First-principles data

monoclinic HfO2 (P21/c), F on O's site next to interstitial H, on the O site with 3 Hf neighbours at a mean 2.08 Å, net spin 1 μB at charge +1 and 0 μB at charge 0, in a metastable form at charge 0
functional: HSE06
remark: one charge is never the lowest (negative U); a lower electronic state was found; such energies were too low in their lab check
vertical absorption energy for exciting an electron from the defect at charge 0 to the conduction band: 1.07 eV

monoclinic ZrO2, substitutional mercury impurity at the zirconium site (Hg_Zr), total magnetic moment 0 μB for q = +2 and 1 μB for q = +1
functional: r2SCAN
remark: the host also self-traps holes; such energies were too low in their lab check
optical ionization energy (vertical) for hole detrapping from charge +2: 1.02 eV